Calculated properties

Task: estimate the r2SCAN meta-GGA result for Ni substituting for Al at the (211) twin boundary of θ-CuAl2 (1.36 solute atoms per nm²) (remark: not checked against measurements; may include another fault beside the boundary).
Answer: minimum E_seg with respect to an equivalent bulk CuAl2 site (negative if bound) -0.76 eV